Computed values

- V$_5$GaC$_2$ (No. 71): DFT (r2SCAN) small-sphere absorption in water over the 400–700 nm range 13 μm²/μm³, small-sphere absorption in water over the 700–1350 nm range 4.7 μm²/μm³
- Nb$_2$Ru$_3$Al (No. 65): DFT (r2SCAN) small-sphere absorption in water over the 400–700 nm range 6.8 μm²/μm³, small-sphere absorption in water over the 700–1350 nm range 3.5 μm²/μm³
- CaPd$_2$Sn (No. 166): DFT (r2SCAN) small-sphere absorption in water over the 400–700 nm range 34 μm²/μm³, small-sphere absorption in water over the 700–1350 nm range 10 μm²/μm³
- Heusler Ag2ErIn: DFT (r2SCAN) small-sphere absorption in water over the 400–700 nm range 18 μm²/μm³, small-sphere absorption in water over the 700–1350 nm range 6.0 μm²/μm³